Computed values

Crystal, Space group, Functional, Closest Ru–F contact distance [angstrom], Closest Ag–F contact distance [angstrom], Closest Tl–F contact distance [angstrom]
TlAg2RuF8 (thallium silver ruthenium fluoride), "P2/m, no. 10", r2SCAN, 1.89, 2.26, 2.65